Calculated properties

With PW6B95-D3(BJ)//ωB97X-D3(BJ), we obtain for the reactant complex (RC) for the ligand-exchange reaction WO(CH3)F3 + Al(CH3)3 → WO(CH3)2F2 + Al(CH3)2F in the gas phase (singlet state) (remark: not checked against measurements) an enthalpy minus the summed enthalpies of the isolated reactants, all at 298 K of -40.0 kJ/mol.